low-density a-InGaZnO4 (ρ = 5.24 g/cm³), In atom (bonded to 5 O; 3.76 Å from the defect) at an O vacancy holding one H (charge -1; as H on metal; the missing O was bonded to 1 Ga and 2 Zn; nearest metals Zn at 1.6 Å, Ga at 1.7 Å, Zn at 2.1 Å, Zn at 2.8 Å and Zn at 3.7 Å)
functional: HSE06 on r²SCAN geometries
remark: such values missed their lab check, which had only other elements; a learned potential made the glass; it may ionize in a larger cell; metals trap two of the electrons, and in HSE06 such forms are almost never as stable as charge +1
C_Q(¹¹⁵In): -210 MHz